{"compound": "Zn/P/2-layer ZnS/Si(110) stack", "method": "PBEsol", "decimal logarithm of the density of states at the middle of the band gap [per eV and cm²]": 13.40, "work per unit area to separate the interface into two free surfaces [J m-2]": 1.16}
{"compound": "Ag on 3-plane BeTe on GaP(110)", "method": "PBEsol", "decimal logarithm of the density of states at the middle of the band gap [per eV and cm²]": 12.95, "work per unit area to separate the interface into two free surfaces [J m-2]": 1.08}